Computed values

Ba2SrS3, (100) film, about 11 Å thick ({110} on the underlying cubic axes); HISS; calculated band gap: 3.01 eV
orthorhombic ordered Ga0.2Al0.8N (Immm, no. 71); DD-RSH-CAM; calculated band gap: 5.48 eV
tetragonal VGeSb (P4/nmm, no. 129), (100) face, slab thickness = 3.6 Å; r2SCAN+SOC; calculated band gap: 0.16 eV
tetragonal Hf4MoPd (P4/mmm, no. 123), (101) face, slab thickness = 9.4 Å; HSE06 hybrid DFT; calculated band gap: 0.00 eV
cubic MgRuNiGa (F-43m, no. 216), (110) face, slab thickness = 4.2 Å; optB86b-vdW; calculated band gap: 0.00 eV
CaMgGa2Al (I-4m2), (100) surface, 4.2 Å film; MS0; calculated band gap: 0.00 eV
NiS2 (Pnnm), (100) surface, 4.5 Å film; r2SCAN meta-GGA; calculated band gap: 0.00 eV [measured: bulk NiS2 (pyrite, Pa-3): band gap = 0.3 eV]
LiTaCoAl (F-43m); revM11 (remark: doubtful: the step to a band edge, which was taken from another method's bands, may not hold here); calculated band gap: 5.92 eV